Simulation summary

With r2SCAN, we obtain for the (110) surface of ZrCuGa in F-43m (12.5 Å film) an electronic DOS in a window of about ±0.2 eV centered on the Fermi energy of 0.402 states/eV per atom. Calculations on the (100) surface plane of tetragonal CoNi2Pt in I-4m2, no. 119 (film thickness 7.2 Å) with HISS (remark: doubtful: the cells may be in different spin or electronic states, so their differences needn't come from the stated change) yield an electronic DOS in a window of about ±0.2 eV centered on the Fermi energy of 0.169 states/eV per atom, a spin polarization near the Fermi level of 24.68 % and a maximum site-projected spin moment of 2.568 Bohr magnetons. With rev-vdW-DF2, we obtain for the (010) surface plane of orthorhombic LaPdSiZn2 in Imm2, no. 44 (film thickness 8.6 Å) (remark: doubtful) an electronic DOS in a window of about ±0.2 eV centered on the Fermi energy of 0.547 states/eV per atom. Calculations on the (010) surface plane of orthorhombic B2MoSc in Amm2, no. 38 (film thickness 6.5 Å) with rev-vdW-DF2 yield an electronic DOS in a window of about ±0.2 eV centered on the Fermi energy of 0.696 states/eV per atom. Calculations on the (100) surface plane of tetragonal AlNTi in I-4m2, no. 119 (film thickness 6.2 Å) with HSEsol yield an electronic DOS in a window of about ±0.2 eV centered on the Fermi energy of 0.303 states/eV per atom. Calculations on orthorhombic NiRh2 in Pmmn, no. 59 with HSE03 yield an electronic DOS in a window of about ±0.2 eV centered on the Fermi energy of 0.761 states/eV per atom, a spin polarization near the Fermi level of -21.74 % and a maximum site-projected spin moment of 1.151 Bohr magnetons. With HISS, we obtain for a (100) film of AgAlZr (roughly 11 angstroms thick) an electronic DOS in a window of about ±0.2 eV centered on the Fermi energy of 0.532 states/eV per atom. Calculations on cubic PtZn2Zr in F-43m, no. 216 with r2SCAN yield an electronic DOS in a window of about ±0.2 eV centered on the Fermi energy of 0.383 states/eV per atom and an avg. Fermi velocity vF of 3.757 10⁵ m/s. With PBEsol, we obtain for the (110) surface plane of tetragonal CoIn2Sc3 in P4/mmm, no. 123 (film thickness 9.0 Å) an electronic DOS in a window of about ±0.2 eV centered on the Fermi energy of 0.865 states/eV per atom and a maximum site-projected spin moment of 0.000 Bohr magnetons. With PBEsol, we obtain for rhombohedral AgAu2Zn4 in R-3m, no. 166 an electronic DOS in a window of about ±0.2 eV centered on the Fermi energy of 0.266 states/eV per atom. With EV93, we obtain for the (100) surface plane of orthorhombic CaYZn4 in Immm, no. 71 (film thickness 4.4 Å) an electronic DOS in a window of about ±0.2 eV centered on the Fermi energy of 0.958 states/eV per atom. Calculations on the (11-20) surface of Ba4Rh2AuZn in P-6m2 (9.0 Å film) with HSE06 yield an electronic DOS in a window of about ±0.2 eV centered on the Fermi energy of 0.514 states/eV per atom. With EV93, we obtain for the (101) surface plane of tetragonal Ba2CaCu2O6Zn in P4/mmm, no. 123 (film thickness 7.3 Å) an electronic DOS in a window of about ±0.2 eV centered on the Fermi energy of 0.431 states/eV per atom. With LDA, we obtain for the (100) surface of YCoSi in P4/nmm (9.8 Å film) an electronic DOS in a window of about ±0.2 eV centered on the Fermi energy of 0.637 states/eV per atom. Calculations on a sheet of Zr3TiTe8 in R-3m (1 layer) with HSE12s (remark: doubtful) yield an electronic DOS in a window of about ±0.2 eV centered on the Fermi energy of 0.145 states/eV per atom. Calculations on the (001) surface plane of orthorhombic AsBaF in Cmcm, no. 63 (film thickness 8.7 Å) with vdW-DF (remark: doubtful) yield an electronic DOS in a window of about ±0.2 eV centered on the Fermi energy of 0.294 states/eV per atom.